Relaxed structures from a DFT study of Ga on Si's site at the C core of the Frank partial of vacancy type in SiC (P63mc)

They can include metastable forms and reference structures, such as a clean host or a free molecule. Learned potentials proposed many of the starting structures, and made any amorphous part.

The defect in the dipole's cell (C360GaSi359, net moment 1 μB), relaxed in r2SCAN:
720
Lattice="15.9459 -19.0004 0.0069 16.0182 19.0004 0.1043 0 0 12.3107" pbc="T T T"
Si 19.473 -8.433 0.048
Si 10.663 -5.577 0.024
C 21.252 -8.995 0.051
C 14.198 -6.487 0.052
C 19.482 -6.546 0.072
Si 15.983 -5.93 0.07
Si 21.236 -5.865 0.075
C 16.034 -4.059 0.107
C 21.254 -3.999 0.095
C 10.727 -3.711 0.085
Si 17.797 -3.438 0.112
Si 12.557 -3.341 0.112
C 8.991 2.869 0.116
Si 21.25 3.99 0.147
C 10.689 5.606 0.115
Si 7.114 5.751 0.064
C 16.011 5.929 0.124
C 21.276 5.85 0.107
Si 12.459 6.377 0.119
Si 17.771 6.571 0.116
C 7.125 7.656 0.063
C 12.468 8.253 0.097
C 17.767 8.462 0.092
Si 10.66 8.682 0.086
Si 15.992 9.079 0.091
C 10.662 10.563 0.065
C 17.875 -1.565 0.152
C 12.695 -1.512 0.192
Si 10.987 -0.875 0.246
Si 16.136 -0.936 0.163
Si 21.36 -0.914 0.152
C 16.129 0.929 0.195
Si 14.395 1.55 0.209
Si 19.542 1.551 0.224
C 14.296 3.409 0.163
C 19.494 3.421 0.157
Si 10.738 3.751 0.153
Si 16.035 4.057 0.154
C 11.049 0.915 0.296
C 21.278 0.915 0.306
Si 9.238 1.038 0.395
Si 6.337 0.239 1.209
C 4.49 -0.357 1.344
C 25.258 0.461 1.345
C 7.999 -3.326 1.421
C 2.625 -2.901 1.443
Si 4.457 -2.312 1.413
Si 0.787 0.325 1.422
C 16.78 -16.751 1.467
C 18.615 -14.198 1.517
C 13.232 -14.037 1.499
Si 15.029 -13.487 1.511
Si 20.402 -13.513 1.544
C 15.041 -11.569 1.542
C 9.73 -11.1 1.518
Si 13.285 -10.822 1.536
C 7.943 -8.393 1.504
Si 11.515 -8.149 1.54
C 6.165 -5.677 1.476
Si 7.973 -5.233 1.464
Si 24.229 -1.104 1.539
C 30.89 -0.305 1.536
Si 27.184 0.532 1.477
C 6.347 2.292 1.472
Si 2.66 2.88 1.465
C 20.399 -11.585 1.572
Si 18.605 -10.994 1.56
C 18.598 -9.095 1.581
C 13.268 -8.931 1.556
C 23.924 -8.747 1.6
Si 16.83 -8.456 1.577
Si 22.118 -8.304 1.595
C 16.846 -6.567 1.605
C 22.118 -6.437 1.61
C 11.526 -6.268 1.562
Si 18.611 -5.936 1.615
Si 13.343 -5.834 1.595
Si 23.865 -5.711 1.6
C 18.649 -4.064 1.644
C 13.407 -3.983 1.645
C 23.844 -3.891 1.598
Si 20.399 -3.405 1.643
Si 9.815 -3.024 1.619
Si 25.497 -2.977 1.592
C 29.105 -2.933 1.566
C 27.364 2.521 1.561
Si 29.186 3.027 1.573
Si 8.035 3.312 1.627
Si 23.877 3.8 1.577
C 8.028 5.219 1.616
C 23.932 5.646 1.588
Si 25.753 6.004 1.601
Si 9.777 6.099 1.645
Si 20.415 6.509 1.643
C 9.796 7.981 1.627
Si 7.981 8.376 1.604
C 15.123 8.422 1.635
C 20.417 8.39 1.622
Si 23.992 8.721 1.609
Si 13.33 8.942 1.631
Si 18.655 9.078 1.625
C 13.318 10.841 1.607
C 18.64 10.976 1.606
Si 11.51 11.299 1.601
Si 22.201 11.413 1.601
Si 16.858 11.634 1.603
C 11.494 13.213 1.589
C 16.839 13.556 1.582
Si 13.215 14.088 1.58
Si 18.638 14.173 1.574
Si 14.967 16.755 1.554
Si 15.189 -3.419 1.654
C 15.281 -1.554 1.701
C 20.493 -1.544 1.685
Si 13.556 -0.917 1.728
Si 18.734 -0.937 1.695
Si 16.963 1.562 1.733
C 11.682 3.321 1.705
C 16.897 3.438 1.697
C 22.093 3.359 1.691
Si 13.414 3.991 1.697
Si 18.643 4.056 1.692
C 13.372 5.841 1.663
C 18.641 5.931 1.659
Si 15.127 6.537 1.659
C 9.939 -1.183 1.819
C 13.573 0.926 1.759
C 18.699 0.927 1.753
Si 11.837 1.508 1.809
Si 22.168 1.514 1.884
C 8.765 -0.101 2.065
C 7.299 -0.569 2.578
Si 24.478 1.275 2.831
Si 7.181 -2.528 2.901
Si 3.561 0.307 2.916
C 14.039 -16.691 3.002
Si 15.87 -16.096 3.011
C 15.911 -14.171 3.045
Si 12.381 -13.297 3.043
Si 8.847 -7.854 3.041
C 8.837 -5.956 3.02
Si 5.314 -4.951 3.007
C 5.343 -3.003 2.967
C 1.716 -0.323 2.953
C 28.057 -0.269 3.038
C 3.584 2.24 2.996
Si 5.398 2.915 3.02
Si 17.709 -13.553 3.059
C 17.716 -11.635 3.091
C 12.383 -11.384 3.07
Si 15.941 -10.968 3.086
Si 21.262 -10.881 3.119
Si 10.636 -10.569 3.06
C 15.937 -9.073 3.109
C 21.252 -8.995 3.128
C 10.601 -8.68 3.072
Si 14.179 -8.366 3.102
Si 19.473 -8.433 3.126
Si 24.798 -8.04 3.14
C 14.201 -6.489 3.13
C 24.799 -6.17 3.138
Si 15.985 -5.93 3.148
Si 10.664 -5.576 3.099
Si 26.52 -5.269 3.134
Si 22.992 -3.317 3.136
C 26.491 -3.339 3.128
Si 28.155 -2.333 3.099
C 23.156 -1.421 3.11
Si 29.958 0.357 3.071
C 24.698 3.093 3.094
Si 26.543 3.326 3.11
C 5.38 4.876 3.075
C 26.601 5.247 3.135
Si 7.114 5.75 3.141
Si 23.074 6.328 3.139
C 7.125 7.655 3.14
C 23.075 8.201 3.146
C 10.662 10.563 3.142
C 21.303 10.846 3.144
C 15.973 10.981 3.147
Si 14.174 11.553 3.142
Si 19.538 11.586 3.141
C 14.145 13.494 3.122
C 19.527 13.507 3.119
Si 15.927 14.188 3.117
C 15.9 16.118 3.095
Si 17.727 16.749 3.083
C 19.482 -6.546 3.15
Si 21.236 -5.865 3.153
C 16.038 -4.059 3.185
C 21.254 -3.999 3.173
C 10.715 -3.709 3.153
Si 17.799 -3.438 3.19
Si 12.554 -3.34 3.186
C 17.877 -1.565 3.23
Si 16.137 -0.935 3.241
Si 21.36 -0.914 3.23
C 8.992 2.871 3.194
C 14.296 3.41 3.241
C 19.493 3.421 3.235
Si 10.739 3.752 3.231
Si 21.249 3.99 3.225
Si 16.036 4.057 3.232
C 10.689 5.607 3.193
C 21.275 5.85 3.184
C 16.011 5.93 3.202
Si 12.46 6.377 3.197
Si 17.772 6.572 3.194
C 12.468 8.254 3.174
C 17.768 8.463 3.169
Si 10.66 8.682 3.163
Si 21.321 8.956 3.156
Si 15.992 9.079 3.169
C 12.693 -1.512 3.269
Si 10.986 -0.874 3.327
C 16.13 0.93 3.273
Si 14.396 1.551 3.287
Si 19.542 1.551 3.302
C 11.049 0.916 3.373
C 21.277 0.915 3.384
Si 9.239 1.043 3.477
Si 6.334 0.243 4.297
C 4.489 -0.356 4.426
C 25.258 0.461 4.422
C 16.779 -16.751 4.543
Si 7.973 -5.231 4.54
C 7.998 -3.323 4.471
C 2.625 -2.9 4.52
Si 4.457 -2.312 4.5
Si 0.785 0.325 4.5
Si 2.659 2.881 4.543
C 18.614 -14.197 4.594
C 13.232 -14.037 4.576
Si 15.029 -13.487 4.589
Si 20.4 -13.51 4.62
C 15.041 -11.569 4.619
C 20.399 -11.583 4.648
C 9.73 -11.1 4.596
Si 18.605 -10.993 4.637
Si 13.285 -10.822 4.613
C 13.267 -8.93 4.633
C 7.944 -8.392 4.578
Si 11.515 -8.148 4.617
C 11.526 -6.267 4.636
C 6.165 -5.676 4.555
C 29.105 -2.933 4.642
Si 24.229 -1.104 4.617
C 30.889 -0.305 4.612
Si 27.184 0.532 4.555
C 6.346 2.294 4.55
C 27.364 2.521 4.639
Si 14.967 16.754 4.63
C 18.598 -9.094 4.658
C 23.924 -8.747 4.677
Si 16.829 -8.456 4.655
Si 22.118 -8.304 4.673
C 16.846 -6.567 4.683
C 22.118 -6.437 4.688
Si 18.611 -5.936 4.693
Si 13.343 -5.833 4.671
Si 23.865 -5.711 4.678
C 18.649 -4.064 4.722
C 13.408 -3.983 4.717
C 23.844 -3.891 4.676
Si 15.189 -3.419 4.729
Si 20.399 -3.405 4.721
Si 9.814 -3.023 4.696
Si 25.497 -2.977 4.67
Si 29.186 3.027 4.651
Si 8.036 3.315 4.706
Si 23.877 3.8 4.655
C 8.027 5.221 4.693
C 23.932 5.646 4.666
C 13.373 5.842 4.74
C 18.641 5.931 4.736
Si 25.753 6.004 4.678
Si 9.777 6.1 4.723
Si 15.127 6.537 4.736
Si 20.415 6.509 4.721
C 9.796 7.982 4.705
Si 7.981 8.376 4.681
C 15.123 8.422 4.712
C 20.417 8.39 4.699
Si 23.992 8.722 4.686
Si 13.33 8.942 4.708
Si 18.655 9.078 4.703
C 13.318 10.841 4.685
C 18.64 10.976 4.684
Si 11.51 11.298 4.678
Si 22.201 11.414 4.681
Si 16.858 11.634 4.681
C 11.494 13.213 4.666
C 16.839 13.556 4.66
Si 13.215 14.088 4.657
Si 18.638 14.173 4.654
C 15.281 -1.554 4.778
C 20.493 -1.544 4.763
Si 13.556 -0.916 4.805
Si 18.735 -0.937 4.773
C 13.574 0.926 4.835
C 18.699 0.927 4.831
Si 16.963 1.562 4.811
C 11.683 3.322 4.782
C 16.897 3.438 4.775
C 22.093 3.358 4.768
Si 13.415 3.992 4.774
Si 18.643 4.056 4.77
C 9.937 -1.182 4.896
Si 11.839 1.509 4.886
Si 22.168 1.514 4.961
C 8.765 -0.102 5.143
C 7.307 -0.571 5.654
Si 24.479 1.275 5.909
C 5.344 -3.003 6.047
Si 7.19 -2.54 5.984
C 1.712 -0.323 6.029
Si 3.557 0.308 5.997
C 14.039 -16.691 6.08
Si 15.871 -16.096 6.089
C 15.912 -14.171 6.123
Si 17.709 -13.553 6.137
Si 12.381 -13.297 6.121
C 12.384 -11.384 6.148
Si 10.637 -10.569 6.138
C 10.603 -8.681 6.149
Si 8.849 -7.854 6.116
C 8.84 -5.964 6.091
Si 5.313 -4.948 6.09
C 28.057 -0.269 6.116
Si 29.958 0.356 6.149
C 3.582 2.243 6.072
Si 5.392 2.929 6.094
C 5.377 4.884 6.149
C 17.716 -11.635 6.169
Si 15.941 -10.968 6.164
Si 21.262 -10.882 6.197
C 15.936 -9.073 6.187
C 21.252 -8.995 6.206
Si 14.178 -8.366 6.18
Si 19.472 -8.433 6.204
Si 24.798 -8.04 6.217
C 14.199 -6.488 6.208
C 19.482 -6.546 6.228
C 24.799 -6.17 6.216
Si 15.983 -5.93 6.226
Si 21.236 -5.865 6.231
Si 10.663 -5.574 6.174
Si 26.52 -5.269 6.211
C 10.729 -3.708 6.222
Si 22.992 -3.317 6.214
C 26.491 -3.339 6.205
Si 28.156 -2.334 6.177
C 23.156 -1.421 6.188
C 24.698 3.093 6.172
Si 26.543 3.326 6.188
C 26.601 5.247 6.212
Si 7.113 5.753 6.218
Si 23.074 6.33 6.217
C 7.125 7.657 6.218
C 23.076 8.203 6.224
C 17.767 8.462 6.246
Si 10.66 8.683 6.241
Si 21.321 8.957 6.234
Si 15.992 9.079 6.246
C 10.662 10.563 6.22
C 21.303 10.846 6.222
C 15.972 10.981 6.224
Si 14.174 11.553 6.219
Si 19.537 11.587 6.22
C 14.144 13.494 6.199
C 19.525 13.506 6.197
Si 15.925 14.188 6.194
C 15.894 16.118 6.169
Si 17.718 16.748 6.16
C 16.035 -4.059 6.263
C 21.254 -3.999 6.251
Si 17.798 -3.438 6.268
Si 12.557 -3.34 6.259
C 17.876 -1.565 6.308
C 12.694 -1.511 6.345
Si 16.137 -0.936 6.319
Si 21.36 -0.914 6.308
C 8.993 2.875 6.27
C 14.296 3.41 6.319
C 19.494 3.421 6.313
Si 10.739 3.753 6.308
Si 21.25 3.99 6.303
Si 16.035 4.057 6.31
C 10.69 5.608 6.27
C 16.011 5.929 6.279
C 21.276 5.85 6.262
Si 12.46 6.377 6.274
Si 17.771 6.571 6.271
C 12.468 8.254 6.252
Si 10.985 -0.873 6.406
C 11.053 0.917 6.446
C 16.129 0.93 6.351
Si 14.395 1.551 6.365
Si 19.542 1.551 6.38
C 21.278 0.915 6.461
Si 9.244 1.05 6.559
Si 6.317 0.284 7.371
C 8.037 -3.357 7.478
C 4.483 -0.353 7.503
C 25.258 0.46 7.5
C 16.78 -16.751 7.622
C 6.162 -5.674 7.633
Si 7.972 -5.22 7.605
C 2.607 -2.901 7.59
Si 4.445 -2.322 7.585
Si 0.785 0.324 7.579
Si 27.184 0.532 7.633
C 6.336 2.319 7.616
Si 2.66 2.881 7.622
C 18.615 -14.197 7.672
C 13.232 -14.037 7.654
Si 15.03 -13.487 7.666
Si 20.401 -13.511 7.699
C 15.041 -11.569 7.697
C 20.399 -11.584 7.727
C 9.73 -11.099 7.673
Si 18.605 -10.993 7.715
Si 13.285 -10.821 7.691
C 18.598 -9.094 7.736
C 13.267 -8.93 7.711
Si 16.829 -8.456 7.733
C 7.944 -8.388 7.656
Si 11.513 -8.147 7.695
C 11.522 -6.265 7.714
Si 13.34 -5.832 7.749
Si 25.497 -2.977 7.747
C 29.106 -2.933 7.72
Si 24.229 -1.104 7.695
C 30.889 -0.306 7.691
C 27.364 2.521 7.716
Si 29.186 3.027 7.729
Si 23.877 3.801 7.732
C 23.932 5.646 7.743
C 11.494 13.213 7.744
C 16.834 13.554 7.736
Si 13.215 14.088 7.735
Si 18.633 14.172 7.733
Si 14.968 16.754 7.708
C 23.924 -8.747 7.755
Si 22.118 -8.305 7.751
C 16.846 -6.567 7.761
C 22.118 -6.437 7.766
Si 18.611 -5.936 7.77
Si 23.865 -5.711 7.756
C 18.649 -4.064 7.8
C 13.403 -3.982 7.797
C 23.844 -3.891 7.753
Si 15.185 -3.419 7.808
Si 20.398 -3.405 7.799
Si 9.804 -3.02 7.759
C 20.492 -1.544 7.84
Si 8.032 3.318 7.781
C 22.093 3.359 7.846
Si 18.643 4.056 7.847
C 8.027 5.224 7.77
C 13.372 5.841 7.818
C 18.641 5.931 7.814
Si 25.753 6.005 7.756
Si 9.777 6.101 7.801
Si 15.127 6.537 7.814
Si 20.415 6.509 7.799
C 9.796 7.982 7.783
Si 7.981 8.376 7.759
C 15.123 8.422 7.79
C 20.416 8.39 7.777
Si 23.993 8.725 7.764
Si 13.33 8.942 7.786
Si 18.655 9.077 7.78
C 13.318 10.841 7.762
C 18.638 10.972 7.76
Si 11.51 11.298 7.756
Si 22.201 11.42 7.759
Si 16.857 11.633 7.758
C 15.28 -1.554 7.856
Si 13.554 -0.917 7.883
Si 18.734 -0.937 7.851
C 13.572 0.926 7.913
C 18.698 0.927 7.909
Si 16.962 1.562 7.889
C 11.681 3.322 7.86
C 16.897 3.438 7.852
Si 13.414 3.991 7.853
C 9.931 -1.175 7.968
Si 11.835 1.508 7.965
Si 22.168 1.514 8.039
C 8.77 -0.058 8.199
C 7.307 -0.44 8.727
Si 24.478 1.275 8.986
C 5.241 -3.036 9.124
Ga 7.181 -2.492 9.075
C 1.713 -0.324 9.108
Si 3.56 0.308 9.073
C 14.039 -16.691 9.158
Si 15.871 -16.097 9.167
C 15.912 -14.171 9.2
Si 17.71 -13.553 9.215
Si 12.381 -13.296 9.198
C 17.716 -11.635 9.247
C 12.383 -11.383 9.225
Si 15.941 -10.968 9.242
Si 10.636 -10.567 9.216
C 10.601 -8.678 9.227
Si 8.846 -7.846 9.195
C 8.833 -5.951 9.174
Si 5.297 -4.938 9.162
C 28.057 -0.27 9.194
Si 29.958 0.356 9.227
C 3.583 2.243 9.152
Si 5.396 2.923 9.178
C 24.698 3.093 9.249
C 5.379 4.881 9.231
Si 17.721 16.747 9.239
Si 21.262 -10.882 9.275
C 15.936 -9.073 9.264
C 21.252 -8.995 9.284
Si 14.178 -8.365 9.257
Si 19.472 -8.433 9.282
Si 24.798 -8.04 9.295
C 14.198 -6.487 9.285
C 19.482 -6.546 9.306
C 24.799 -6.17 9.294
Si 15.983 -5.93 9.303
Si 21.236 -5.865 9.308
Si 10.657 -5.571 9.252
Si 26.52 -5.269 9.289
C 16.034 -4.059 9.34
C 21.254 -3.999 9.329
C 10.71 -3.704 9.304
Si 17.797 -3.438 9.345
Si 12.547 -3.339 9.339
Si 22.992 -3.317 9.292
C 26.492 -3.339 9.283
Si 28.156 -2.334 9.255
C 23.156 -1.421 9.266
C 8.988 2.875 9.35
Si 26.543 3.326 9.266
C 26.601 5.247 9.29
C 10.689 5.607 9.348
Si 7.114 5.752 9.297
C 21.276 5.85 9.34
Si 23.074 6.33 9.294
Si 17.771 6.571 9.349
C 7.126 7.657 9.296
C 23.076 8.203 9.301
C 12.468 8.254 9.329
C 17.767 8.462 9.324
Si 10.66 8.682 9.319
Si 21.32 8.957 9.311
Si 15.992 9.078 9.324
C 10.662 10.563 9.297
C 21.301 10.844 9.298
C 15.972 10.98 9.302
Si 14.174 11.552 9.297
Si 19.532 11.584 9.296
C 14.143 13.493 9.277
C 19.513 13.491 9.275
Si 15.925 14.187 9.273
C 15.895 16.117 9.25
C 17.875 -1.565 9.385
C 12.691 -1.51 9.422
Si 16.136 -0.936 9.397
Si 21.36 -0.914 9.385
C 16.128 0.929 9.428
Si 14.394 1.55 9.443
C 14.296 3.409 9.397
C 19.494 3.421 9.391
Si 10.737 3.751 9.386
Si 21.25 3.99 9.381
Si 16.035 4.057 9.387
C 16.011 5.929 9.357
Si 12.459 6.377 9.352
Si 10.98 -0.875 9.478
C 11.049 0.917 9.529
C 21.277 0.915 9.539
Si 19.542 1.551 9.457
Si 9.237 1.048 9.632
Si 6.351 0.252 10.428
Si 4.442 -2.321 10.64
C 4.494 -0.355 10.574
C 25.258 0.461 10.578
C 16.78 -16.751 10.7
C 13.232 -14.037 10.732
Si 15.029 -13.487 10.744
C 7.945 -8.388 10.735
C 6.161 -5.678 10.707
Si 7.976 -5.235 10.711
C 8.043 -3.38 10.73
C 2.606 -2.901 10.685
Si 0.786 0.324 10.656
Si 27.185 0.532 10.71
C 6.345 2.304 10.709
Si 2.66 2.881 10.699
C 18.615 -14.197 10.75
Si 20.402 -13.512 10.778
C 15.041 -11.569 10.774
C 20.4 -11.584 10.805
C 9.73 -11.099 10.751
Si 18.605 -10.994 10.793
Si 13.285 -10.821 10.769
C 18.598 -9.095 10.814
C 13.266 -8.93 10.788
C 23.924 -8.747 10.833
Si 16.829 -8.456 10.81
Si 22.118 -8.305 10.828
Si 11.513 -8.147 10.772
C 16.845 -6.567 10.838
C 22.118 -6.437 10.844
C 11.522 -6.265 10.792
Si 18.611 -5.936 10.848
Si 13.339 -5.832 10.827
Si 23.865 -5.711 10.833
C 23.844 -3.891 10.831
Si 25.497 -2.977 10.825
C 29.106 -2.933 10.799
Si 24.229 -1.104 10.772
C 30.889 -0.306 10.769
C 27.364 2.521 10.794
Si 29.186 3.027 10.806
Si 23.877 3.801 10.81
C 8.027 5.223 10.849
C 23.932 5.646 10.821
Si 25.753 6.005 10.833
Si 7.981 8.376 10.837
Si 23.993 8.725 10.841
C 13.318 10.841 10.84
C 18.638 10.972 10.841
Si 11.51 11.298 10.834
Si 22.199 11.418 10.833
Si 16.857 11.633 10.837
C 11.494 13.213 10.822
C 16.834 13.554 10.816
Si 13.215 14.088 10.813
Si 18.633 14.172 10.807
Si 14.968 16.754 10.787
C 18.648 -4.064 10.877
C 13.401 -3.982 10.874
Si 15.184 -3.419 10.885
Si 20.398 -3.405 10.876
Si 9.818 -3.031 10.864
C 15.279 -1.554 10.933
C 20.492 -1.544 10.918
Si 18.734 -0.937 10.929
Si 8.031 3.316 10.862
C 11.681 3.321 10.938
C 16.897 3.438 10.93
C 22.093 3.359 10.924
Si 13.414 3.991 10.93
Si 18.643 4.056 10.925
C 13.372 5.841 10.896
C 18.641 5.931 10.892
Si 9.776 6.1 10.878
Si 15.127 6.537 10.892
Si 20.415 6.509 10.876
C 9.796 7.982 10.86
C 15.123 8.422 10.868
C 20.416 8.39 10.855
Si 13.33 8.942 10.864
Si 18.655 9.076 10.859
C 9.946 -1.186 11.049
Si 13.553 -0.917 10.96
C 13.573 0.926 10.992
C 18.699 0.927 10.986
Si 11.836 1.507 11.042
Si 16.962 1.562 10.967
Si 22.168 1.514 11.116
C 8.773 -0.101 11.292
C 7.305 -0.57 11.801
Si 7.19 -2.542 12.133
Si 3.564 0.306 12.144
Si 24.479 1.275 12.064
C 14.039 -16.691 12.236
Si 15.871 -16.097 12.244
Si 5.314 -4.95 12.235
C 5.344 -3.005 12.198
C 1.716 -0.323 12.186
C 3.584 2.24 12.229
C 15.912 -14.171 12.278
Si 17.71 -13.554 12.293
Si 12.381 -13.297 12.276
C 17.716 -11.635 12.325
C 12.384 -11.384 12.303
Si 15.941 -10.968 12.319
Si 10.637 -10.57 12.293
C 15.936 -9.073 12.342
C 10.603 -8.681 12.306
Si 14.178 -8.366 12.334
Si 8.849 -7.857 12.277
C 8.841 -5.97 12.262
Si 28.156 -2.333 12.333
C 23.156 -1.421 12.343
C 28.057 -0.269 12.272
Si 29.958 0.356 12.304
Si 5.398 2.918 12.254
C 24.698 3.093 12.327
Si 26.543 3.326 12.343
C 5.379 4.878 12.311
C 15.894 16.118 12.331
Si 17.718 16.748 12.318
Si 21.262 -10.882 12.353
Si 24.798 -8.04 12.373
C 24.799 -6.17 12.371
Si 26.52 -5.269 12.367
Si 22.992 -3.317 12.369
C 26.492 -3.339 12.361
C 26.601 5.247 12.368
Si 23.074 6.33 12.372
C 23.076 8.203 12.378
Si 21.321 8.957 12.389
C 21.302 10.845 12.376
C 15.972 10.981 12.38
Si 14.174 11.553 12.375
Si 19.537 11.586 12.373
C 14.144 13.493 12.356
C 19.525 13.506 12.352
Si 15.925 14.188 12.351
